Calculated properties

| Compound | Symmetry | System | Functional | Result |
|---|---|---|---|---|
| Ag12CuAu | Cmmm | +0.5% uniaxial strain along [100] | r2SCAN | lattice parameter along the a axis 4.090 Å; cell length b 28.50 Å; c-axis lattice parameter 4.070 Å; density ρ 10.89 g/cm^3; mean nearest-neighbour distance 2.857 Å; distance from gold to the closest atom in its first coordination shell 2.821 Å |
| As2CaCu2Sr | P-3m1 | - | r2SCAN | lattice parameter along the a axis 4.207 Å; c-axis lattice parameter 8.254 Å; density ρ 5.312 g/cm^3; mean nearest-neighbour distance 2.678 Å; distance from calcium to the closest atom in its first coordination shell 3.106 Å; maximum first-shell bond length around calcium 3.128 Å |
| BaSrSn2F12 | R-3m | - | PBEsol | lattice parameter along the a axis 7.387 Å; c-axis lattice parameter 14.57 Å; density ρ 4.995 g/cm^3; mean nearest-neighbour distance 2.069 Å |
| MoSSe | Cm | - | r²SCAN+D3(BJ) | lattice parameter along the a axis 12.80 Å; cell length b 3.239 Å; c-axis lattice parameter 5.595 Å; density ρ 5.971 g/cm^3; mean nearest-neighbour distance 2.439 Å; angle between the a and c axes of the conventional cell 97.07 ° |